formula & theory & remark & electron injection barrier [eV] & hole injection barrier [eV] \\
\hline
Zr2Ga on c-BN(001) & r²SCAN with HSE06 band edges & this method failed its lab check & 3.26 & 2.52 \\
HfTe$_{2}$–α-In$_{2}$Se$_{3}$ monolayer (tetrahedral In down) interface & r²SCAN+rVV10 with HSE06 band edges & this method failed a lab check: a barrier's change between two contacts, against spectra & 0.915 & 0.623 \\
interface between ScSi and diamond(111) & r²SCAN with HSE06 band edges & this method failed its lab check & 4.08 & 1.21 \\
orthorhombic Ag$_{3}$Sn(100)/orthorhombic YCuS$_{2}$(100) interface & r²SCAN+rVV10 with HSE06 band edges & this method failed a lab check: a barrier's change between two metals on one substrate & 0.85 & 1.80 \\
PdTe$_{2}$–GaSe monolayer interface & r²SCAN+rVV10 with HSE06 band edges & this method failed a lab check: a barrier's change between two contacts, against spectra & 1.294 & 1.694 \\
Fm-3m TaC(100) on P63/mmc WSe2(0001) & r²SCAN+rVV10 with HSE06 band edges & this method failed a lab check: a barrier's change between two metals on one substrate & 0.28 & 1.13 \\
hexagonal Nb$_{3}$S$_{4}$(11$\bar{2}$0)/tetragonal CsN$_{3}$(100) interface & r²SCAN+rVV10 with HSE06 band edges & this method failed a lab check: a barrier's change between two metals on one substrate & 3.36 & 2.04 \\
interface between Lu$_{3}$Si$_{5}$ and AlN(0001) & r²SCAN with HSE06 band edges & this method failed its lab check & 2.65 & 2.96 \\